DFT results

ωB97X-D3(BJ) gives the gas-phase protolysis Al(CH3)2Cl + HN(CH3)2 → Al(N(CH3)2)(CH3)Cl + CH4 a bond length r(Al–C) (reactant 1, reacting bond) of 1.94 Å, a MBO of the reacting Al–C bond in reactant 1 of 1.10, a net charge on the Al atom in reactant 1 by Hirshfeld partitioning of 0.58 e, an internuclear distance of the reacting H–N bond in the second reactant of 1.01 Å and a second-reactant Mayer bond order for the H–N bond that undergoes reaction of 0.98.
ωB97X-D3(BJ) predicts that an intermediate of the gas-phase ligand exchange In(CH3)3 + Al(N(CH3)2)3 → In(N(CH3)2)(CH3)2 + Al(N(CH3)2)2(CH3) (singlet, with both the old and the new bonds) has an Al-C bond distance (bond that forms during the reaction) of 2.09 Å and a MBO(Al–C) for the bond formed during the reaction of 0.84.